1. Hf₂Ti₃Ge₄ (space group P2₁/c), (010) slab, 13.7 Å film: PBEsol surface energy σ 2.31 J/m2
2. Ga2GeTe (space group I-42d), (110) surface, 8.4 Å film: PET-MAD-S 1.6 (machine-learned potential) surface energy σ 0.62 J/m2
3. Sr₄Te₃ (space group R-3m), (10-11) slab, 11.9 Å film: PBEsol surface energy σ 0.75 J/m2
4. Nb4InC2Bi (space group P-6m2), (11-20) surface, 6.5 Å film: PBEsol surface energy σ 2.08 J/m2
5. ZrPd₅Zn₄ (space group P4/mmm), (110) slab, 8.5 Å film: HSE06 (remark: doubtful: it includes the strain energy of another functional's geometry) surface energy σ 1.35 J/m2
6. SrAuCuGe2 (space group I-4m2), (100) surface, 4.3 Å film: PET-OMat-S (machine-learned potential) surface energy σ 0.73 J/m2
7. HfTiMoCo (space group F-43m), (110) slab, 6.6 Å film: MS-B86bl (remark: doubtful: it includes the strain energy of another functional's geometry) surface energy σ 2.45 J/m2
8. AgMnSe₂ (space group P-3m1), (10-10) slab, 6.5 Å film: HSE06 (remark: doubtful: it includes the strain energy of another functional's geometry) surface energy σ 0.27 J/m2